Calculated properties

| Formula | Symmetry | Case | Theory | Result |
|---|---|---|---|---|
| GaP | F-43m, cubic | P-site Te at the (111) ISF, charge +1 | r2SCAN (VASP) | Bader charge of Te (on the site nearest the fault plane) -0.5 e; shortest Te-Ga distance (on the site nearest the fault plane) 2.649 Å; displacement of Te off its site (on the site nearest the fault plane) 0.01 Å; Bader charge of Te (far from the fault) -0.5 e; shortest Te-Ga distance (far from the fault) 2.645 Å; displacement of Te off its site (far from the fault) 0.00 Å |
| Ag | Fm-3m | Te on Ag's site at the top of the slip by 1/6[11-2] on (111) | r²SCAN | Bader charge of Te (on the site nearest the fault plane) -0.19 e; distance from Te to its nearest atom (on the site nearest the fault plane) 2.917 Å; Bader charge of Te (far from the fault) -0.18 e; distance from Te to its nearest atom (far from the fault) 2.973 Å; relaxation volume (far from the fault) 11.7 Å³ |
| Si | Fd-3m, cubic | Te substituting for Si at an extrinsic stacking fault (ESF) on (111), charge 0 | r2SCAN (VASP) | Bader charge of Te (on the site nearest the fault plane) -0.5 e; shortest Te-Si distance (on the site nearest the fault plane) 2.627 Å; displacement of Te off its site (on the site nearest the fault plane) 0.04 Å; Bader charge of Te (far from the fault) -0.5 e; shortest Te-Si distance (far from the fault) 2.654 Å; displacement of Te off its site (far from the fault) 0.00 Å |